r²SCAN predicts that BaMn2P2 (P-3m1, trigonal) has an E_form of -0.9 eV/atom.
r2SCAN+rVV10 predicts that TiCuGaAs (P4/nmm, tetragonal) has an E_form of -0.4 eV/atom.
r²SCAN predicts that Sm2Mg7Bi2Sb5 (P-3m1, trigonal) has an E_form of -0.6 eV/atom.
PBE gives YC4 (Pbam) an E_form of 0.1 eV/atom.
PBE0 predicts that perovskite KVF3 (Pm-3m) has an E_form of -3.2 eV/atom.
r2SCAN+rVV10 predicts that strontium iodide (SrI2) (R-3, rhombohedral) has an E_form of -1.9 eV/atom. In the lab, SrI2 (Pbca) shows a formation enthalpy of -135.5 kcal/mol (298 K).
PBE predicts that MnF3 (Fd-3m) has an E_form of -2.4 eV/atom. When MnF3 (C2/c) is measured, the formation enthalpy is -1071.1 kJ/mol (298 K).
r2SCAN+U predicts that Ba2EuNiTa2O9 (P3m1) has an E_form of -3.1 eV/atom.
r2SCAN+rVV10 predicts that PbCdSe2 (Pnma, orthorhombic) has an E_form of -0.6 eV/atom.
r2SCAN+rVV10 predicts that Tl2AgSbS4 (C2/c) has an E_form of -0.3 eV/atom.
r2SCAN+U gives dimanganese trioxide (Mn2O3) (C2/c, monoclinic) an E_form of -2.0 eV/atom. As measured, Mn2O3 (phase not stated) has a formation enthalpy of -959 kJ/mol (298 K).
r²SCAN predicts that FePtAu (P4mm, tetragonal) has an E_form of -0.2 eV/atom.
r²SCAN predicts that KMnFeSe2 (Pmn2_1, orthorhombic) has an E_form of -0.8 eV/atom.
r²SCAN gives KPtTaTe3 (Cmcm, orthorhombic) an E_form of -0.5 eV/atom.
r2SCAN+rVV10 gives Tl2BaHfTe4 (I-42m, tetragonal) an E_form of -0.9 eV/atom.
r²SCAN gives BaZnSn (P6_3/mmc, hexagonal) an E_form of -0.6 eV/atom.